1. CdRh2O4 in I41/amd, fixed MgRh2O4 cell: r²SCAN calculated smallest direct gap 1.409 eV
2. Sb4S3SeTe2, nanosheet, uniaxial strain of +1% parallel to the shortest primitive vector: PET-OMat-S (machine-learned potential) energy relative to the unstrained cell 0.517 meV/atom, uniaxial stress, positive in tension 0.537 N/m
3. Zn6S2Se3Te in Cm, -2.4% uniaxial strain along [010]: PBE+D3(BJ) (remark: doubtful) hole mass (harmonic mean over directions) 0.474 m_e
4. MgCdZn2O4 in Amm2, -0.8% uniaxial deformation along [010]: GGA-PBEsol lowest optical phonon at the zone centre (negative if imaginary) 38.31 cm⁻¹
5. Al5P2As2Sb in Imm2: PET-MAD-S 1.6 (machine-learned potential) volume 23.1 Å³/atom
6. InGa2Al3N6 in P3m1: r²SCAN volume 11.5 Å³/atom
7. CrNbN2 in P4/mmm: MACE-MPA-0 (machine-learned potential) bulk modulus 227 GPa
8. GaCl2 in Pnna, -1.5% biaxial strain in the (001) plane: GGA-PBEsol longest distance from Cl to its first shell of neighbours 2.192 Å, strain normal to the (001) plane 1.028 %